Simulation summary

optB88-vdW//rev-vdW-DF2 predicts that CH3CH2CH2CH2 on the (211) surface of rhodium (remark: the same calculation in rev-vdW-DF2 missed its lab check) has a formation energy w.r.t. CH4(g) + H2(g) of 1.61 eV. r2SCAN+rVV10//rev-vdW-DF2 predicts that Mo/N-terminated β-Mo2N(001) with adsorbed Mo(NH3)Cl4 (remark: the same calculation in rev-vdW-DF2 missed its lab check; may include the slab's own magnetism) has a formation energy (reference phases: Mo(s), HCl(g), NH3(g), H2(g)) of -8.43 eV. optB88-vdW//rev-vdW-DF2 gives Pt(111) with adsorbed SiOC(CH3)(CHC(CH3)(O)) (remark: the same calculation in rev-vdW-DF2 missed its lab check; some starts fell apart, so it may be short-lived) a formation energy ΔE_f with respect to gaseous CH4, H2O, SiH4 and H2 of 2.28 eV. r2SCAN+rVV10//rev-vdW-DF2 predicts that CCN on the (0001) surface of ruthenium (remark: the same calculation in rev-vdW-DF2 missed its lab check) has an E_form (ref. CH4(g), NH3(g), H2(g)) of 3.92 eV. optB88-vdW//rev-vdW-DF2 gives CoOCp adsorbed on Co(0001) (remark: the same calculation in rev-vdW-DF2 missed its lab check) a formation energy (reference phases: Co(s), CH4(g), H2O(g), H2(g)) of 4.68 eV. RPBE//rev-vdW-DF2 predicts that Al(CH3CH(CH2)CH3)2Cp adsorbed on Al-terminated RuAl(100) (remark: the same calculation in rev-vdW-DF2 missed its lab check) has a formation energy E_f with respect to Al(CH3CH(CH2)CH3)2Cp(g) of 0.12 eV and a formation energy with Al(s), CH4(g) and H2(g) as reference states of 12.97 eV. HISS gives N on O's site in amorphous In-Ga-Zn oxide (In:Ga:Zn = 2:1:2) (mean over sites, Fermi level at the conduction band minimum, against ½N2 and ½O2) (remark: a learned potential made the glass; not checked against measurements, and a related check on crystals missed) a formation energy at charge +1 of 5.92 eV and a formation energy at charge -1 of 3.77 eV. r2SCAN+rVV10//rev-vdW-DF2 gives CH3CCH2 adsorption on Ni-terminated δ-Ni2Si(100), axes ordered b < a < c (remark: the same calculation in rev-vdW-DF2 missed its lab check) a formation energy w.r.t. CH4(g) + H2(g) of 2.52 eV.